Calculated properties

* W₄MoAl [P4/mmm, tetragonal]: DFT (PBEsol) elastic stiffness c33 309.3 GPa, elastic stiffness c44 78.89 GPa, Drude plasma energy ħω_p averaged over directions 3.877 eV, intraband plasma frequency ω_p (E ∥ ab) 4.297 eV, ω_p ∥ c 2.858 eV, mean ρ_0 × λ over crystal directions 11.82 10⁻¹⁶ Ω m²